First-principles data

- amorphous In-Ga-Zn oxide (In:Ga:Zn = 3:1:1), 14 Zn atoms, defect-free, quenched sample 7: r²SCAN (remark: not checked against measurements; a learned potential made the glass) standard deviation of per-atom Zn 1s binding-energy shifts in the initial-state approximation 0.33 eV, initial-state min(E<sub>B</sub>) − ⟨E<sub>B</sub>⟩ for Zn 1s -0.48 eV, maximum initial-state Zn 1s binding-energy shift relative to the mean over these atoms 0.53 eV
- amorphous indium gallium zinc oxide with an atomic ratio of In:Ga:Zn = 2:3:1, 12 Zn atoms, defect-free, quenched sample 7: r²SCAN (remark: not checked against measurements; a learned potential made the glass) standard deviation of per-atom Zn 1s binding-energy shifts in the initial-state approximation 0.18 eV, initial-state min(E<sub>B</sub>) − ⟨E<sub>B</sub>⟩ for Zn 1s -0.31 eV, maximum initial-state Zn 1s binding-energy shift relative to the mean over these atoms 0.21 eV